DFT results

NbAu2 [Cmcm] by rSCAN (remark: doubtful: it includes the strain energy of another functional's geometry) => ΔH_f -0.1 eV/atom
CaCuSiGe2 [I4mm] by PET-OMat-S (machine-learned potential) => K_0 71 GPa
La6Sb2AsTe3 [C2/m] by r2SCAN => volume per atom 34 Å³ per atom
V3Ru [Immm] by PET-MAD-S 1.6 (machine-learned potential) => lowest ω_opt(Γ) (< 0 if imaginary) 187.4 1/cm
VIrRh [P63/mmc] by LDA => DOS within ~0.2 eV of E_F 0.875 states/eV per atom
Mo3Co2Ni [P-6m2], lattice fixed to that of Mo3Ru2Ni by PBEsol+DMFT => largest lasting magnetic moment of any d shell in the paramagnetic regime 0.460 Bohr magnetons, largest instantaneous d-electron local moment 1.794 Bohr magnetons, mass enhancement m*/m 1.621
Mo2RuNi [Cmmm] by HSE06 => ΔH_f 0.1 eV/atom
KNaBa2Br6 [R3], under biaxial strain of +0.75% in the (0001) plane by r2SCAN+SOC => volume per atom 40 Å³ per atom
NaLiCdO2 [P3m1], under biaxial strain of +1.5% in the (11-20) plane by PBEsol (remark: without LO-TO splitting) => highest Γ-point phonon frequency 486 1/cm
IrNiCuAl [F-43m] by PBEsol => volume per atom 12 Å³ per atom
NaLi3TiS4 [P-43m] by r2SCAN => crystal density 1.773 g/cm3, mean nearest-neighbour (NN) spacing 2.392 angstrom, lattice parameter a 5.905 angstrom, mean distance d_avg of the 4 nearest atoms from the Li site 2.472 angstrom
BaSrCuO2Se [I4/mmm] by HSE06 => volume per atom 19 Å³ per atom